DFT results

Formula  Symmetry  Theory  Result
La₂PdAu₃Ge₄  No. 99  DFT (r2SCAN)  unscreened plasma energy of the conduction electrons 4.45 eV; lowest unscreened intraband plasma energy over electric-field directions 3.27 eV; lowest plasmon energy ħω_pl 12.77 eV; solar absorptance αs (opaque) 42 %; fraction of daylight transmitted by a 10-nm-thick film 24 %; spectral width of the hyperbolic regime 0.00 eV
UPd₂Si₂  No. 139  DFT (r2SCAN)  unscreened plasma energy of the conduction electrons 2.99 eV; lowest unscreened intraband plasma energy over electric-field directions 2.68 eV; lowest plasmon energy ħω_pl 15.91 eV; −ε′/ε″ (633 nm) 0.18; solar absorptance αs (opaque) 44 %; fraction of daylight transmitted by a 10-nm-thick film 33 %
ScZr₃C₄  No. 13  DFT (r2SCAN)  unscreened plasma energy of the conduction electrons 4.85 eV; lowest unscreened intraband plasma energy over electric-field directions 4.78 eV; lowest plasmon energy ħω_pl 14.46 eV; −ε′/ε″ (633 nm) 0.16; solar absorptance αs (opaque) 45 %; fraction of daylight transmitted by a 10-nm-thick film 38 %
ZrRhPdZn  I-4m2  DFT (r2SCAN)  unscreened plasma energy of the conduction electrons 4.73 eV; lowest unscreened intraband plasma energy over electric-field directions 2.84 eV; lowest plasmon energy ħω_pl 13.83 eV; solar absorptance αs (opaque) 43 %; fraction of daylight transmitted by a 10-nm-thick film 22 %; spectral width of the hyperbolic regime 0.28 eV
CaZn₂Ge₂  No. 129  DFT (r2SCAN)  unscreened plasma energy of the conduction electrons 5.21 eV; lowest unscreened intraband plasma energy over electric-field directions 1.57 eV; lowest plasmon energy ħω_pl 14.02 eV; solar absorptance αs (opaque) 44 %; fraction of daylight transmitted by a 10-nm-thick film 19 %; spectral width of the hyperbolic regime 0.56 eV
Zr2CN  P4/mmm  DFT (r2SCAN)  unscreened plasma energy of the conduction electrons 6.18 eV; lowest unscreened intraband plasma energy over electric-field directions 6.05 eV; lowest plasmon energy ħω_pl 15.56 eV; −ε′/ε″ (633 nm) 0.44; solar absorptance αs (opaque) 42 %; fraction of daylight transmitted by a 10-nm-thick film 66 %
Cu8GaGe2  Immm  DFT (r2SCAN)  unscreened plasma energy of the conduction electrons 6.12 eV; lowest unscreened intraband plasma energy over electric-field directions 5.58 eV; lowest plasmon energy ħω_pl 15.35 eV; −ε′/ε″ (633 nm) 1.2; solar absorptance αs (opaque) 29 %; fraction of daylight transmitted by a 10-nm-thick film 40 %
Zr₃NiAu₂Zn₃  No. 189  DFT (r2SCAN)  unscreened plasma energy of the conduction electrons 3.16 eV; lowest unscreened intraband plasma energy over electric-field directions 1.84 eV; lowest plasmon energy ħω_pl 14.29 eV; −ε′/ε″ (633 nm) 0.08; solar absorptance αs (opaque) 42 %; fraction of daylight transmitted by a 10-nm-thick film 21 %
CaMg₃In₂  No. 12  DFT (r2SCAN)  unscreened plasma energy of the conduction electrons 3.99 eV; lowest unscreened intraband plasma energy over electric-field directions 3.06 eV; lowest plasmon energy ħω_pl 11.24 eV; −ε′/ε″ (633 nm) 0.53; solar absorptance αs (opaque) 30 %; fraction of daylight transmitted by a 10-nm-thick film 18 %
Ti₂Ni₄Ga₃  No. 12  DFT (r2SCAN)  unscreened plasma energy of the conduction electrons 2.64 eV; lowest unscreened intraband plasma energy over electric-field directions 2.57 eV; lowest plasmon energy ħω_pl 15.80 eV; solar absorptance αs (opaque) 48 %; fraction of daylight transmitted by a 10-nm-thick film 20 %; spectral width of the hyperbolic regime 0.00 eV
PrPd2Ga  Pnma  DFT (r2SCAN)  unscreened plasma energy of the conduction electrons 3.03 eV; lowest unscreened intraband plasma energy over electric-field directions 2.76 eV; lowest plasmon energy ħω_pl 12.27 eV; −ε′/ε″ (633 nm) 0.07; solar absorptance αs (opaque) 43 %; fraction of daylight transmitted by a 10-nm-thick film 25 %
Zr₅Ge₂Sb  No. 140  DFT (r2SCAN)  unscreened plasma energy of the conduction electrons 2.40 eV; lowest unscreened intraband plasma energy over electric-field directions 2.10 eV; lowest plasmon energy ħω_pl 17.23 eV; solar absorptance αs (opaque) 49 %; fraction of daylight transmitted by a 10-nm-thick film 29 %; spectral width of the hyperbolic regime 0.00 eV
Ba₄Pd₃Ag  No. 25  DFT (r2SCAN)  unscreened plasma energy of the conduction electrons 2.88 eV; lowest unscreened intraband plasma energy over electric-field directions 2.63 eV; lowest plasmon energy ħω_pl 5.96 eV; solar absorptance αs (opaque) 54 %; fraction of daylight transmitted by a 10-nm-thick film 38 %; spectral width of the hyperbolic regime 0.00 eV
Zr₂Ir₃Al  No. 194  DFT (r2SCAN)  unscreened plasma energy of the conduction electrons 3.63 eV; lowest unscreened intraband plasma energy over electric-field directions 3.38 eV; lowest plasmon energy ħω_pl 18.37 eV; −ε′/ε″ (633 nm) 0.07; solar absorptance αs (opaque) 40 %; fraction of daylight transmitted by a 10-nm-thick film 20 %
Ca2MgCu3  R-3m  DFT (r2SCAN)  unscreened plasma energy of the conduction electrons 5.30 eV; lowest unscreened intraband plasma energy over electric-field directions 5.24 eV; lowest plasmon energy ħω_pl 10.62 eV; −ε′/ε″ (633 nm) 2.4; solar absorptance αs (opaque) 22 %; fraction of daylight transmitted by a 10-nm-thick film 53 %
RuRh₄Pd  No. 123  DFT (r2SCAN)  unscreened plasma energy of the conduction electrons 7.54 eV; lowest unscreened intraband plasma energy over electric-field directions 6.52 eV; lowest plasmon energy ħω_pl 8.99 eV; −ε′/ε″ (633 nm) 1.1; solar absorptance αs (opaque) 17 %; fraction of daylight transmitted by a 10-nm-thick film 11 %
YAuSi₂  No. 11  DFT (r2SCAN)  unscreened plasma energy of the conduction electrons 2.87 eV; lowest unscreened intraband plasma energy over electric-field directions 2.28 eV; lowest plasmon energy ħω_pl 15.23 eV; solar absorptance αs (opaque) 43 %; fraction of daylight transmitted by a 10-nm-thick film 22 %; spectral width of the hyperbolic regime 0.00 eV
Ni5P2  Ibam  DFT (r2SCAN)  unscreened plasma energy of the conduction electrons 3.48 eV; lowest unscreened intraband plasma energy over electric-field directions 2.96 eV; lowest plasmon energy ħω_pl 20.79 eV; −ε′/ε″ (633 nm) 0.23; solar absorptance αs (opaque) 42 %; fraction of daylight transmitted by a 10-nm-thick film 27 %
YRh₄B  No. 191  DFT (r2SCAN)  unscreened plasma energy of the conduction electrons 4.46 eV; lowest unscreened intraband plasma energy over electric-field directions 3.90 eV; lowest plasmon energy ħω_pl 22.23 eV; −ε′/ε″ (633 nm) 0.30; solar absorptance αs (opaque) 35 %; fraction of daylight transmitted by a 10-nm-thick film 18 %
Ti₂NbTe  No. 123  DFT (r2SCAN)  unscreened plasma energy of the conduction electrons 3.69 eV; lowest unscreened intraband plasma energy over electric-field directions 2.96 eV; lowest plasmon energy ħω_pl 19.42 eV; solar absorptance αs (opaque) 43 %; fraction of daylight transmitted by a 10-nm-thick film 22 %; spectral width of the hyperbolic regime 0.00 eV
La₂Pd₅Au₁₂  No. 166  DFT (r2SCAN)  unscreened plasma energy of the conduction electrons 4.15 eV; lowest unscreened intraband plasma energy over electric-field directions 3.85 eV; −ε′/ε″ (633 nm) 0.10; solar absorptance αs (opaque) 40 %; fraction of daylight transmitted by a 10-nm-thick film 24 %; spectral width of the hyperbolic regime 0.00 eV
Y6SiTe5  C2/m  r2SCAN+rVV10  unscreened plasma energy of the conduction electrons 3.31 eV; lowest unscreened intraband plasma energy over electric-field directions 3.13 eV; lowest plasmon energy ħω_pl 15.82 eV; solar absorptance αs (opaque) 60 %; fraction of daylight transmitted by a 10-nm-thick film 58 %; spectral width of the hyperbolic regime 0.00 eV
YZrGa₆  No. 123  DFT (r2SCAN)  unscreened plasma energy of the conduction electrons 5.90 eV; lowest plasmon energy ħω_pl 14.70 eV; −ε′/ε″ (633 nm) 0.15; solar absorptance αs (opaque) 31 %; fraction of daylight transmitted by a 10-nm-thick film 15 %; spectral width of the hyperbolic regime 0.00 eV
BaAu₂  No. 141  DFT (r2SCAN)  unscreened plasma energy of the conduction electrons 3.50 eV; lowest unscreened intraband plasma energy over electric-field directions 2.77 eV; lowest plasmon energy ħω_pl 7.37 eV; solar absorptance αs (opaque) 52 %; fraction of daylight transmitted by a 10-nm-thick film 33 %; spectral width of the hyperbolic regime 0.00 eV
SrRu₂GeP  No. 107  DFT (r2SCAN)  unscreened plasma energy of the conduction electrons 3.94 eV; lowest unscreened intraband plasma energy over electric-field directions 3.62 eV; lowest plasmon energy ħω_pl 15.60 eV; solar absorptance αs (opaque) 54 %; fraction of daylight transmitted by a 10-nm-thick film 35 %; spectral width of the hyperbolic regime 0.00 eV
Mg₆Au₁₀Zn  No. 162  DFT (r2SCAN)  unscreened plasma energy of the conduction electrons 6.21 eV; lowest unscreened intraband plasma energy over electric-field directions 6.11 eV; −ε′/ε″ (633 nm) 2.0; solar absorptance αs (opaque) 18 %; fraction of daylight transmitted by a 10-nm-thick film 29 %; spectral width of the hyperbolic regime 0.00 eV
Ca2Pd3CuSn4  P-4m2  DFT (r2SCAN)  unscreened plasma energy of the conduction electrons 5.18 eV; lowest unscreened intraband plasma energy over electric-field directions 3.73 eV; lowest plasmon energy ħω_pl 12.34 eV; −ε′/ε″ (633 nm) 1.2; solar absorptance αs (opaque) 32 %; fraction of daylight transmitted by a 10-nm-thick film 45 %
Sr₂Ir₄GaSn₃  No. 115  DFT (r2SCAN)  unscreened plasma energy of the conduction electrons 3.78 eV; lowest unscreened intraband plasma energy over electric-field directions 2.80 eV; lowest plasmon energy ħω_pl 12.92 eV; −ε′/ε″ (633 nm) 0.21; solar absorptance αs (opaque) 41 %; fraction of daylight transmitted by a 10-nm-thick film 28 %
Ca2AgAu4Ge3  P-4m2  DFT (r2SCAN)  unscreened plasma energy of the conduction electrons 4.89 eV; lowest unscreened intraband plasma energy over electric-field directions 4.31 eV; lowest plasmon energy ħω_pl 12.29 eV; −ε′/ε″ (633 nm) 0.22; solar absorptance αs (opaque) 39 %; fraction of daylight transmitted by a 10-nm-thick film 34 %
SrNiSn  No. 12  DFT (r2SCAN)  unscreened plasma energy of the conduction electrons 3.21 eV; lowest unscreened intraband plasma energy over electric-field directions 2.10 eV; lowest plasmon energy ħω_pl 11.84 eV; −ε′/ε″ (633 nm) 0.13; solar absorptance αs (opaque) 48 %; fraction of daylight transmitted by a 10-nm-thick film 41 %
La₂Pt₃AuSb₄  No. 115  DFT (r2SCAN)  unscreened plasma energy of the conduction electrons 3.71 eV; lowest unscreened intraband plasma energy over electric-field directions 2.72 eV; lowest plasmon energy ħω_pl 14.11 eV; solar absorptance αs (opaque) 44 %; fraction of daylight transmitted by a 10-nm-thick film 23 %; spectral width of the hyperbolic regime 0.00 eV
La₂IrPdZn  No. 129  DFT (r2SCAN)  unscreened plasma energy of the conduction electrons 3.37 eV; lowest unscreened intraband plasma energy over electric-field directions 2.02 eV; lowest plasmon energy ħω_pl 11.30 eV; −ε′/ε″ (633 nm) 0.17; solar absorptance αs (opaque) 43 %; fraction of daylight transmitted by a 10-nm-thick film 26 %